Computed values

Task: estimate the r²SCAN+rVV10 result for a C atom (in C4H8O; bonded to 3 H and C) of reacted butanal (turned into C5H11O (with CH3 from the slab, on Si)) on α-cristobalite SiO2(101) slab terminated by 2.4 Me3SiO and 2.4 OH groups per nm² of surface (coverage 0.61 per nm²) (remark: one of several forms of this termination; other products may be lower).
Answer: bond length C-H 1.09 Å, bond length C-C 1.52 Å and height above the adsorbate-free surface's top heavy atom 3.3 Å